LAK on r2SCAN geometries run on a-InGaO (In:Ga = 1:5), Ga atom (neighbours O at 1.88, 1.88 and 1.90 Å; H at 1.53 Å; nearest metal Ga at 2.93 Å; 1.53 Å from the defect) at interstitial H (charge -1; as H on metal; nearest metals Ga at 1.5 Å, Ga at 2.8 Å, Ga at 3.1 Å, Ga at 3.3 Å and In at 3.4 Å) (remark: such values missed their lab check; a learned potential made the glass; usually not the lowest form at this charge) finished: ⁷¹Ga C_Q = -27.2 MHz, asymmetry ηQ of the quadrupole coupling tensor = 0.64
DFT-r2SCAN run on P42/mnm SnO2 with [Nb_Sn] = 1.7×10²¹ cm⁻³ (6.25% of Sn sites), neutral dopants in a periodic supercell, undoped r2SCAN lattice parameters, without SOC (remark: the same calculation in HSE06 missed its lab check; dopant states pin the Fermi level, so the carrier count is an estimate) finished: c-axis optical effective mass of the undoped host at the same electron density in the rigid-band approximation = 0.273 mₑ, in-plane (⊥ c) electron optical mass for the rigid-band host at equal carrier concentration = 0.331 mₑ
B3LYP-D4/C-PCM run on seventh transition state in the aqueous cleavage of the Si-N bond of Si(NH2)3-N(SiH3)2 (a cluster model of silicon nitride) by water (helped by NH4⁺), 3 further explicit waters, etchant at 1 mol/L, associative path; at this point: Si-N breaks finished: distance between the central Si and the leaving N = 2.533 Å, magnitude of the imaginary vibrational frequency = 117 1/cm
r2SCAN-D4//ωB97X-D3(BJ) run on the gas-phase reaction HfI4 + Si(OCH3)(OSiH3)3 → Hf(OSi(OSiH3)3)I3 + CH3I, second reactant: a molecular model of a methoxy group; surface modeled: silica (remark: not checked against measurements) finished: enthalpy of reaction at 298 K = -71.5 kJ/mol
PBE0-D3(BJ)//ωB97X-D3(BJ) run on gas-phase dissociative ionization e⁻ + HfCp2F2 → HfCpF2 + Cp⁺ + 2 e⁻ (remark: not checked against measurements) finished: thermodynamic energy threshold E_thr at 0 K = 12.11 eV
HSE06 on r2SCAN geometries run on Si3Ge (P-4m2) with P on 4.17% of the Si sites (1.5×10²¹ cm⁻³), ordered alloy, periodic array of neutral dopants, site beside 4 Si, at the undoped r2SCAN lattice, site symmetry -42m, no spin-orbit coupling (remark: not checked against measurements; another form is close in energy, and other methods may prefer it; the sampled k-points may miss some valleys) finished: height of the Fermi level above the conduction band bottom in the undoped crystal with the same free-electron density and a uniform neutralising background = 0.549 eV
optB86b-vdW on r2SCAN geometries run on Ti (space group P63/mmc, #194), Ag impurity (remark: the same calculation in r2SCAN missed its lab check) finished: equilibrium Ea for interstitial diffusion, from the ground-state site = 3.03 eV
DFT-HSE06 run on V_O with NH added, near the amorphous Al2O3/amorphous InGaZnO4 interface, distance from interface 1 into the amorphous Al2O3: 2.0 Å (remark: one site in one model; a lower structure may be missing; includes a wider rearrangement of the stack; not checked against measurements) finished: passivation reaction energy (negative if exothermic) exchanging atoms with N2 molecules and H2 molecules, Fermi level at mid-gap of amorphous InGaZnO4 = 0.59 eV, ΔE for passivation by NH3 with H2 released, negative if exothermic, EF at mid-gap of a-InGaZnO4 = 1.71 eV
DFT-PBEsol run on rutile TiO2 supercell (8 formula units) with 1 Ge substituting for Ti, epitaxial (110) film fully strained on MoO2, monoclinic Cm phase (remark: not checked against measurements; for one orientation of the dopants) finished: lowest zone-center optical phonon frequency of the 24-atom cell without LO-TO splitting = 61 1/cm, highest optical phonon frequency at q = 0 (24-atom cell, no non-analytical correction) = 806 1/cm
DFT-r2SCAN run on ZrC (space group Fm-3m, #225), cleavage along the (211) plane, a cut that shares one atomic plane's atoms between the two sides, with C outermost on one side and Zr on the other finished: P-wave modulus perpendicular to the plane = 454 GPa
ωB97X-D3(BJ) run on gaseous HfCl(NH2)⁻, doublet, anion of: amidochlorohafnium finished: zero-point energy = 0.638 eV, lowest harmonic vibrational frequency = 47 1/cm, highest harmonic frequency ω_max = 3650 1/cm
rev-vdW-DF2 run on bare Ru(0001), ordered monolayer of the alkyne C8H6 (R-C≡CH → RCC* + ½ H2, R = phenyl), 3.97 molecules per nm², 2 per cell (remark: not checked against measurements) finished: average reaction energy per adsorbate (uncoated surface and gas as reference, negative = favourable) = -2.88 eV, reaction energy per unit area relative to the uncoated surface and gas-phase molecules (negative = favorable) = -11.4 eV/nm², WF of the uncoated surface = 5.34 eV
transition-state theory on r2SCAN+rVV10 run on Si(100)-(2×1) slab, one OH plus one H per dimer, every OH on the same row side, etch step (*Si)2(*SiH)Si(OH) + H2O(g) → (*Si)2Si(OH)2 + *SiH2 (H2O breaking the Si-Si dimer bond), cell area 1.18 nm² (remark: this method missed its lab check on barriers) finished: common logarithm of the reaction frequency per free site in s⁻¹ at 25 °C, gas supplied at 1 Torr = -12.3, common logarithm of the reaction frequency per free site in s⁻¹ at 250 °C, gas supplied at 1 Torr = -6.4, common logarithm of the reaction frequency per free site in s⁻¹ at 600 °C, gas supplied at 1 Torr = -3.1, lg(k/s⁻¹) at 25 °C, reactant already adsorbed = -11.7, lg(k/s⁻¹) at 250 °C, reactant already adsorbed = -1.6, lg(k/s⁻¹) at 600 °C, reactant already adsorbed = 3.8
DFT-HSE06 run on vacancy–substitutional complex V_Se–Hf_W in a freestanding 2H-WSe2 sheet (remark: the spin is unsure; such sites, shapes and spins missed their lab check) finished: overall spin moment when the charge is +1 = 3 μB, overall spin moment when the charge is 0 = 2 μB
RPBE on rescaled r2SCAN geometries run on Mo (space group Im-3m), free-standing 1.37 nm thick (111) film, 15 atomic layers finished: Fermi-level DOS per atom = 0.806 states/(eV atom)
optB88-vdW//rev-vdW-DF2 run on NO* + * → N* + O* on Si-terminated Mo5Si3(110), with * a surface site (remark: the same calculation in rev-vdW-DF2 missed its lab check) finished: reaction barrier measured from the adsorbed reactant = 0.27 eV
r2SCAN+rVV10 run on SiO2 (amorphous, surface OH: 4.1 nm⁻²), band of the bend of OH bonded to Si (mixed with the motion of the slab's own bonds; Si-O stretch of OH bonded to Si; the 2nd highest in wavenumber of 3 such; one mode per cell) at the reacting site before the step O-H* + Si(nPr)(OMe)3 → O-Si(nPr)(OMe)2* + MeOH, simulation cell of 1.5 nm² (remark: not checked against measurements; one small patch, and a learned potential made the glass; less sure, as it couples to atoms that were held) finished: IR intensity per cell with the field normal to the surface = 67 km/mol
HISS run on α-Al2O3 (space group R-3c, #167), C_i center, total magnetization (μB): 0 for q = 0, 1 for q = -1 (remark: a lower electronic state was found; such values missed their lab check) finished: E_rel (q = 0, from the q = -1 geometry) = 1.86 eV, Huang–Rhys S of the final charge state 0 after a vertical transition at the geometry of charge state -1 = 32, accepting-mode phonon energy ħΩ for charge state 0, along the 0/-1 configuration coordinate = 52 meV, E_rel (q = -1, from the q = 0 geometry) = 1.82 eV, Huang–Rhys S of the final charge state -1 after a vertical transition at the geometry of charge state 0 = 30, accepting-mode phonon energy ħΩ for charge state -1, along the 0/-1 configuration coordinate = 55 meV
DFT-PBEsol run on Mo at the Σ5 (310)[001] symmetric tilt grain boundary in fcc Cu, 1.24 solute atoms per nm² (remark: the same calculation in r2SCAN missed its lab check) finished: segregation energy at the most stable site, relative to the most stable site in bulk Cu (negative = bound) = -0.78 eV
a collision-limit estimate on ωB97M-V//PBE0-D3(BJ) run on gas-phase reaction Sn(C5Me5)2 → Sn(C5Me5) + C5Me5 (remark: not checked against measurements) finished: upper limit of log10 k∞ (k∞ in s⁻¹) at 200 °C = -5.0, upper limit of log10 k∞ (k∞ in s⁻¹) at 300 °C = -0.5, upper limit of log10 k∞ (k∞ in s⁻¹) at 400 °C = 2.7
ωB97X-D3(BJ) run on gaseous IrH(PF3)2⁻, doublet, anion of: hydridobis(trifluorophosphine)iridium finished: net atomic charge of iridium in the Hirshfeld scheme = -0.39 e, net atomic charge of hydrogen in the Hirshfeld scheme = -0.16 e, least positive Hirshfeld charge on one trifluorophosphine ligand = -0.24 e, most positive Hirshfeld charge on one trifluorophosphine ligand = -0.20 e, Hirshfeld atomic spin population of iridium = 0.68, Hirshfeld atomic spin population of hydrogen = 0.05
DFT-r2SCAN run on 4H-SiC (space group P63mc), Au on Si's site, 4H polytype, hexagonal (h) Si site, charge -1, 2 unpaired electrons finished: distance of the gold atom from its nominal lattice position = 0.05 Å
CCSD(T)//ωB97X-D3(BJ) run on gas-phase dissociative electron attachment e⁻ + nBuOH → nPr⁻ + CH2OH, parent molecule: 1-butanol (remark: not checked against measurements) finished: thermodynamic energy threshold E_thr at 0 K = 3.67 eV
LAK on r2SCAN geometries run on tetragonal SnO2 (P42/mnm) doped with 8.6×10²⁰ cm⁻³ W (3.12% of the Sn sites), neutral dopants in a periodic supercell, undoped r2SCAN lattice parameters, without SOC (remark: not checked against measurements) finished: height of the Fermi level above the conduction band bottom for rigid-band doping of the pure crystal to the same free-electron density = 1.074 eV, DOS at the Fermi level in the rigid-band approximation (undoped host, same electron density) = 1.5e+21 per eV per cm³
scalar-relativistic MP2 run on isolated neutral Co–Lu atom pair, lowest electronic state found, head-on collision, vs. center-of-mass energy (remark: not checked against measurements; less sure, as one determinant describes the pair poorly; far from CCSD(T), as second order isn't enough) finished: distance of closest approach r0 at E = 1 eV = 1.503 Å, distance of closest approach r0 at E = 3 eV = 1.466 Å, distance of closest approach r0 at E = 10 eV = 1.371 Å, distance of closest approach r0 at E = 30 eV = 1.231 Å
optB88-vdW//rev-vdW-DF2 run on reaction Ni(Me-amd)* → Ni* + Me-amd* on Ni/Si-terminated NiSi(111), Me-amd: N,N'-dimethylacetamidinate (remark: the same calculation in rev-vdW-DF2 missed its lab check) finished: reaction barrier measured from the adsorbed reactant = 0.62 eV
transition-state theory on PBEsol with r2SCAN+rVV10's prefactor run on a single Mo adatom on Ta(110) with Zn in a quarter of its top layer (remark: not checked against measurements; the added element's arrangement is assumed) finished: per-path rate constant for hopping in the lowest-barrier direction at 25 °C = 4.1e-09 s⁻¹, per-path rate constant for hopping in the lowest-barrier direction at 100 °C = 7.5e-05 s⁻¹, per-path rate constant for hopping in the lowest-barrier direction at 250 °C = 5.5 s⁻¹, per-path rate constant for hopping in the lowest-barrier direction at 400 °C = 2700 s⁻¹
optB88-vdW//rev-vdW-DF2 run on Al(C2H5)I dissociation into AlI and C2H5 on the Al-terminated (110) surface of γ-TiAl (remark: the same calculation in rev-vdW-DF2 missed its lab check) finished: reaction barrier measured from the adsorbed reactant = 0.38 eV
r2SCAN+rVV10 run on amorphous Si4O5N2 network, reaction Si-N + HF → Si-F + H-N of one molecule with one Si-N bond, at one 1.84 Å bond picked for a low product, with the attacked Si bonded to 3 O and 1 N, and the leaving N to 3 Si at angles of 110° and 142° to the bond, at the transition state (remark: a learned potential made the glass) finished: net atomic charge on the attacked Si (Bader) = 3.18 e, atoms-in-molecules (AIM) net charge of the leaving nitrogen = -2.18 e, partial charge (Bader) on the molecule's F = -0.79 e, q_Bader(transferred H) = 0.67 e
ωB97X-D3(BJ) run on protonolysis reaction BCl3(g) + NH3(g) → BCl2NH2(g) + HCl(g) finished: r(B–Cl) of the reacting bond in the first reactant = 1.74 Å, B-Cl Mayer BO (reacting bond, reactant 1) = 1.33, Hirshfeld partial charge on the B atom of the first reactant = 0.16 e, H–N bond length (reacting bond, second reactant) = 1.01 Å, Mayer bond order in reactant 2 of the H–N bond involved in the reaction = 1.00
rev-vdW-DF2//r2SCAN+rVV10 run on O3/In0.5Ga0.5As(110), clean surface, not dissociated, surface concentration 0.69E14 cm-2 (remark: the same calculation in r2SCAN+rVV10 missed its lab check; the alloy is an ordered stand-in; at best metastable, as a reacted form is lower in r2SCAN+rVV10) finished: energy of adsorption, negative when adsorption is favorable = -2.15 eV
DFT-HSE06 run on magnesium- and hafnium-codoped wurtzite GaN, with 16.7% and 16.7% of cation sites occupied, respectively, stress-free, Ga32Mg8Hf8N48 SQS supercell, one configuration (remark: not checked against measurements) finished: a lattice parameter = 3.287 Å, c-axis lattice parameter = 5.214 Å